Mg3MoO6 (R3) by r2SCAN shifted to the HSE06 gap => long-wavelength refractive index 2.11, electronic contribution to the dielectric constant 4.47, optical constant n at 589 nm 2.20, birefringence in the long-wavelength limit 0.025, birefringence at 589 nm 0.029, V-number 17
Ca2Pt4AgSi3 (P-4m2) by r²SCAN => imaginary part of the interband dielectric function at 3 eV 8.4, imaginary part of the interband dielectric function at 5 eV 5.7
ZnCr3(SO4)6 (R3) by HSE => size of the largest magnetic moment inside any chromium atomic sphere 2.46 μ_B
Cu3GeS4 (I-42m) by r²SCAN => E_form -0.43 eV atom⁻¹
YBr3 (R-3) by r2SCAN+rVV10 => splitting of the top two valence bands 0.11 eV
KBaSbO4 (I4mm) by r²SCAN => C11 203 GPa, C12 40.4 GPa, C13 51.4 GPa, C33 173 GPa, C44 28.8 GPa, C66 71.9 GPa
KAgHfCl6 (P-31c) by r2SCAN+rVV10 => C11 33.3 GPa, C12 23.4 GPa, C13 14.1 GPa, C33 15.5 GPa, C44 9.1 GPa, C15 4.8 GPa
TlGaO2 (Ima2) by r²SCAN => r2SCAN gap without SOC 2.76 eV
Pd13Pt3 (Amm2) by r²SCAN => E_form -0.02 eV atom⁻¹
La2Au4GeBi (P-3m1) by r²SCAN => B0 82 GPa
C9H6FeO8 (P-1) by r2SCAN+rVV10 => C44 8.5 GPa, C55 7.3 GPa, C66 8.7 GPa, C14 -0.2 GPa, C15 2.4 GPa, C16 -1.1 GPa
pure-silica chabazite (SiO2) (R-3m) by r2SCAN + SOC => valence-band spin splitting 0.00 meV, linear spin-splitting coefficient for holes 0.00 eV Å, conduction-band spin splitting 0.00 meV, conduction band spin splitting parameter αc 0.00 eV Å